Simulation summary

PbGeCTe (space group P3m1, trigonal) / r²SCAN+rVV10 / calculated bandgap: 0.00 eV
SrCuOS (space group Pm, monoclinic), -2% [100] uniaxial strain / DFT (LDA) / lattice parameter a: 6.248 angstrom / length of lattice vector b: 3.384 angstrom / lattice parameter c: 6.473 angstrom / volumetric mass density: 4.976 g/cm³ / average nearest-neighbor distance: 2.104 angstrom / shortest S–X distance (X in the first shell): 2.139 angstrom
Sn4PbGe3 (space group P3m1, trigonal) / GFN1-xTB (tight binding) / B0: 61 GPa
Al4As3Sb (space group Pmm2, orthorhombic), (100) in-plane biaxial strain of -0.8% / PET-MAD-S 1.6 (machine-learned potential) / min. optical phonon freq. at Γ (imag. as negative): 69.47 cm^-1